Computed values

Within PBEsol, a neutral H interstitial in WB4 [P63/mmc] (40-atom cell, W-rich) is found to have a defect formation enthalpy ΔHf of 0.62 eV.
Te_Se[0] (next to 3 Mo) in a sheet of Mo2Se3Te3W (27-atom supercell, referenced to the pure elements) was studied in PBEsol, where its defect formation enthalpy ΔHf equals 0.65 eV.
A (10-10)-oriented surface of ScZrN2 (scandium zirconium nitride) [R-3m, #166] (t_film = 9.2 Å) was studied in r2SCAN+SOC, where its work function equals 3.98 eV.
The (010) surface of Co2Ag3Al3 [Cm] (4.3 Å film) was studied in PBEsol, where its work function equals 4.22 eV.